Computed values

baddeleyite titanium dioxide (001) surface, thickness t = 9.9 Å
functional: PBEsol
remark: doubtful: the cells may differ in a second way, such as a distortion that only some of them made, so their differences needn't come from the stated change
electron affinity: 5.0 eV
lab value: TiO2 (phase not stated): electron affinity = 4.1 eV (from conduction band minimum versus vacuum)

ordered GaP0.5As0.25Sb0.25 (11-20) surface [#160], thickness t = 6.1 Å
functional: PBE
electron affinity: 4.7 eV

ordered Cd0.5Zn0.5Se (11-20) surface [#160], thickness t = 6.2 Å
functional: HSE06@PBE
electron affinity: 3.8 eV

ordered In0.25Al0.75As (010) surface [#8], thickness t = 4.1 Å
functional: PBEsol
electron affinity: 3.7 eV

2H-aluminum nitride (10-10) surface, thickness t = 8.1 Å
functional: PBE
electron affinity: 3.0 eV
lab value: AlN (wurtzite, P63mc): electron affinity = 1.9 eV (298 K)

Bi1 Ca1 F1 S2 [#129], two-dimensional crystal, 1L
functional: PBEsol+D3(BJ)
electron affinity: 4.3 eV

ordered Cd0.25Zn0.75O (11-20) surface [#156], thickness t = 8.2 Å
functional: r²SCAN
electron affinity: 4.7 eV

CuPt-type In0.5Ga0.5P (11-20) surface, thickness t = 6.0 Å
functional: PBE+D3(BJ)
electron affinity: 4.7 eV

ordered In0.5Ga0.5As (100) surface [#31], thickness t = 4.1 Å
functional: r²SCAN
electron affinity: 3.6 eV

rutile-type silica (100) surface, thickness t = 12.7 Å
functional: HSE06@PBE
electron affinity: 3.4 eV
lab value: SiO2 (amorphous): electron affinity = 0.9 eV (298 K)

ordered Sn0.5Si0.5O2 (100) surface [#31], thickness t = 7.5 Å
functional: PBEsol
remark: doubtful: the cell's symmetry or starting geometry may have kept it from a lower structure
electron affinity: 6.1 eV

Pt3 S2 Se4, two-dimensional crystal
functional: PW91
electron affinity: 4.5 eV

ordered Sn0.8Ge0.2Se0.2Te0.8 (11-20) surface [#160], thickness t = 4.4 Å
functional: LDA
electron affinity: 4.2 eV

ordered Sb2Se1.5Te1.25S0.25, two-dimensional crystal
functional: HSE06
remark: doubtful
electron affinity: 3.9 eV

Ga2 N1 P1 (11-20) surface [#156], thickness t = 3.6 Å
functional: vdW-DF2
electron affinity: 3.4 eV

α-alumina (0001) surface [#167], thickness t = 4.4 Å
functional: PBEsol
electron affinity: 2.2 eV
lab value: Al2O3 (phase not stated): electron affinity = 1 eV